Computed values

three-coordinate oxygen vacancy neighboring scandium in the polar HfO2 polymorph at a relative chemical potential Δμ(O) of −3.8 eV | r2SCAN (Freysoldt) (remark: Fermi level 2 eV below the conduction edge) | formation energy: 2.09 eV